First-principles data

We ran HSE06 hybrid DFT on a neutral vacancy on the Y sublattice (VY) in SrCa2YSe4 (P2/m) (32-atom cell, chemical potentials of the pure elements) (remark: doubtful: it includes the strain energy of another functional's geometry) and found that its defect formation energy is 0.83 eV.
We ran r2SCAN meta-GGA on a Cd atom occupying an Ag lattice site (CdAg) (site 2 of 4) in Ag9Ga2Sn (P4/mmm) (substituted fraction x = 1/18) and found that its a is 4.318 Å, its lattice constant c is 11.45 Å, its mean dopant–neighbour distance over the 12 closest atoms is 2.949 Å and its change in average atomic volume is 1.011 %.
We ran GGA-PBEsol on a Li5ReN4(010) slab (Pmmn) (film 6.7 angstroms in thickness) and found that its calculated VBM–CBM gap is 2.43 eV.
We ran DFT-LDA on an YScIn2N4(110) slab (P4mm) (film 7.0 angstroms in thickness) and found that its VBM depth below vacuum is 4.25 eV.